Simulation summary

1. reaction Al(CH3CH(CH2)CH3)(dmap)* → Al(CH3CH(CH2)CH3)* + dmap* on Al-terminated Ni2Al3(10-11), dmap: 1-dimethylamino-2-propoxide: RPBE//rev-vdW-DF2 (remark: this method puts whole depositions too far uphill) reaction energy with each species adsorbed separately -0.27 eV
2. OH-terminated m-HfO<sub>2</sub>(-111) (terminal OH: 2.3 nm⁻², bridging OH: 2.3 nm⁻²), N atom (in C6H19N3OTa; bonded to 2 C and Ta, and to Hf of the surface) of the adsorbed product of the step O-Ta(NMe2)4* + H2O → O-Ta(NMe2)3(OH)* + HNMe2 (earlier: Ta(NMe2)5 binds at O-H and loses NMe2 as HNMe2), coverage = 0.76/nm2: r2SCAN ΔSCF on r2SCAN+rVV10 geometries (remark: its lab check passed, but had no case like this; the product may have lower forms) N 1s BE (vs. E<sub>vac</sub> of the adsorbate-free surface, one-point calibration to experiment) 403.24 eV
3. hydroxyl-terminated anatase TiO<sub>2</sub>(001) (4.7 μ1-OH nm⁻²) after HF adsorption at 4.7 nm⁻², 1.28 nm² surface cell: RPBE//r2SCAN+rVV10 (remark: a rebuilt layer, which a real surface needn't reach) surface-modification-induced change in vacuum level relative to the electrostatic potential at the slab center -0.74 eV
4. Si<sub>0.5</sub>Ge<sub>0.5</sub>(100) slab with one Si-bound OH and one Ge-bound H per dimer, alternating between the two sides of the row, O atom (bonded to Ru, and to Si of the surface; one of 2 alike) of intact adsorbed RuO4, coverage = 0.82/nm2: r2SCAN on r2SCAN+rVV10 geometries (remark: one random arrangement of the alloy; at best metastable, as a reacted form is lower; a bond of the surface opens; less sure, as electrons probably drifted into a level that the hole pulls down) Bader charge of O with the core hole (hole charge included) -0.76 e, adsorbate Bader electron gain in the core-hole state (overstates charge transfer) 0.38
5. HfSiO4 [I41/amd], F on O's site next to P on Si's site, charge +1, spin 1/2, about Cs symmetry, nucleus: P with 3 O at 1.54 Å, part of the defect and with the most spin: r2SCAN on HSE06 geometries (remark: this charge is never the stable one) net unpaired spin inside the atomic Voronoi polyhedron 0.497 electrons
6. aqueous [Pb(SO4)(OH)(H2O)]⁻, distorted trigonal pyramidal, singlet, ligand bound by 1 sulfuryl O; ligand, in any protonation state: sulfate: ωB97M-V/SMD//B3LYP-D4 with no outer waters Wiberg bond order of the Pb–O bond to the ligand's sulfuryl group 0.36, Pb–OH Wiberg bond index 0.62, Pb–OH2 Wiberg bond index 0.25
7. silicon carbodiimide nitride [Aea2, No. 41], W in an interstitial position (W<sub>i</sub>): r2SCAN (remark: the spin is unsure; a lower state may be missing) W local moment for q = +3 (PAW sphere) 0.94 μ_B, W local moment for q = +1 (PAW sphere) 0.75 μ_B, W local moment for q = -1 (PAW sphere) 0.74 μ_B, W local moment for q = -3 (PAW sphere) 0.67 μ_B
8. wurtzite gallium nitride, defect pair of a B atom occupying a Ga lattice site and a Mn atom occupying a Ga lattice site (BGa–MnGa), charge +1, spin 3/2, about C1 symmetry, nucleus: Ga with 4 N at 1.94 to 1.98 Å, 3.12 Å from the atom with the most spin: HSE06 (remark: the isotropic part lacks core polarization) Fermi contact term for ⁶⁹Ga 27.1 MHz, dipolar hyperfine coupling T(⁶⁹Ga) (A∥ = A<sub>iso</sub> + 2T) 1.55 MHz